Computed values

According to transition-state theory on optB88-vdW//r2SCAN+rVV10 (no better than guessing on published processes), the initial uptake of bis(tert-butylimido)bis(dimethylamido)molybdenum after the inhibitor trimethoxy(propyl)silane (100 Pa; a layer with a one-molecule gap in each cell wherever it stays) on bare W(110) versus amorphous Si3N4 with 4.3 NH2 and 4.3 NH per nm² (10 Pa precursor partial pressure) (remark: r2SCAN+rVV10 missed its lab check on sticking probabilities; first steps on ideal surfaces, not a film's selectivity; one patch of a glass that a learned potential made; the limits are for a further step that takes 1 s or no time; the slab has a lower form; this approach missed its lab check on selectivity) has a lower limit of log10 of the uptake rate on W(110) over that on Si3N4 (150 °C) of 1.1 and a upper limit of log10 of the uptake rate on W(110) over that on Si3N4 (150 °C) of 2.8.